{"compound": "fcc Sc", "method": "DFT-PBEsol", "N(E) within ~0.2 eV of EF [states/eV per atom]": 1.840, "average vF [10⁵ m/s]": 2.701, "VRH shear modulus G [GPa]": 25.14, "E_VRH [GPa]": 65.31, "c11 [GPa]": 74.27, "c12 [GPa]": 44.09, "measured": "Sc (P63/mmc): Young's modulus = 75.2 GPa (298 K); Sc (hexagonal, P63/mmc): shear modulus = 29.1 GPa"}
{"compound": "tetragonal MoGe₂", "system": "+1% biaxial strain in the (001) plane", "method": "DFT (LDA)", "N(E) within ~0.2 eV of EF [states/eV per atom]": 0.267, "average vF [10⁵ m/s]": 3.810}
{"compound": "Ta₃Se₄S₂", "system": "2D slab, on the lattice of Pt3Se4S2", "method": "SCAN", "N(E) within ~0.2 eV of EF [states/eV per atom]": 0.394}
{"compound": "Fe2SSe", "space_group": "P4mm", "method": "PBE+D2", "remark": "doubtful", "N(E) within ~0.2 eV of EF [states/eV per atom]": 0.632, "average vF [10⁵ m/s]": 2.758}
{"compound": "tetragonal Pb₄C₃Ge", "space_group": "P4̄m2", "system": "+2% biaxial strain in the (001) plane", "method": "DFT-r2SCAN", "N(E) within ~0.2 eV of EF [states/eV per atom]": 0.214, "mean in-plane stress (negative in compression) [GPa]": 1.831}
{"compound": "TiZrC2", "space_group": "R-3m", "method": "rev-vdW-DF2", "N(E) within ~0.2 eV of EF [states/eV per atom]": 0.153}
{"compound": "tetragonal Hf₂MgCaP₄", "space_group": "P4/mmm", "system": "+4.5% shear strain between [110] and [001]", "method": "DFT (LDA)", "N(E) within ~0.2 eV of EF [states/eV per atom]": 0.234, "total energy per atom referenced to zero strain [meV atom⁻¹]": 5.182, "shear stress [GPa]": 2.072}
{"compound": "tetragonal NbHfPb₂O₆", "space_group": "P4/mmm", "method": "DFT-r2SCAN", "N(E) within ~0.2 eV of EF [states/eV per atom]": 0.441}
{"compound": "Li2MgSnGe2", "space_group": "R3m", "system": "+1.6% biaxial strain in the (0001) plane, other dimensions held", "method": "optB88-vdW", "N(E) within ~0.2 eV of EF [states/eV per atom]": 0.171}
{"compound": "orthorhombic AlIn₃P₃Sb", "space_group": "Amm2", "method": "DFT-PBE", "N(E) within ~0.2 eV of EF [states/eV per atom]": 0.429}
{"compound": "hexagonal PbMnNb", "space_group": "P6̄2m", "method": "DFT-PBEsol", "N(E) within ~0.2 eV of EF [states/eV per atom]": 0.804, "DOS spin polarization near EF [%]": -15.91, "largest on-site spin moment [μB]": 3.037}
{"compound": "hexagonal PtMo", "space_group": "P6̄m2", "system": "-2% biaxial strain in the (0001) plane", "method": "WC", "N(E) within ~0.2 eV of EF [states/eV per atom]": 0.756, "average vF [10⁵ m/s]": 5.820, "mean in-plane stress (negative in compression) [GPa]": -11.77}
{"compound": "cubic perovskite CoSrO₃", "space_group": "Pm3̄m", "system": "-0.8% biaxial strain in the (001) plane", "method": "DFT-PBE", "N(E) within ~0.2 eV of EF [states/eV per atom]": 0.680, "DOS spin polarization near EF [%]": -74.43, "largest on-site spin moment [μB]": 1.847, "total energy per atom referenced to zero strain [meV atom⁻¹]": 0.620, "mean in-plane stress (negative in compression) [GPa]": -1.307, "measured": "CoSrO3 (cubic perovskite, Pm-3m): ordered moment = 2.5 μB (single crystal, for Co, high-pressure synthesis)"}
{"compound": "Co2CTe", "space_group": "Pmn21", "method": "DFT-PBE", "N(E) within ~0.2 eV of EF [states/eV per atom]": 0.643}
{"compound": "orthorhombic CoB", "space_group": "Pnma", "system": "-2.4% uniaxial strain along [100]", "method": "DFT (LDA)", "remark": "doubtful", "N(E) within ~0.2 eV of EF [states/eV per atom]": 0.117}
{"compound": "ZrNb2TiSi4", "space_group": "Pmm2", "system": "at 10 GPa", "method": "MS2", "N(E) within ~0.2 eV of EF [states/eV per atom]": 0.487}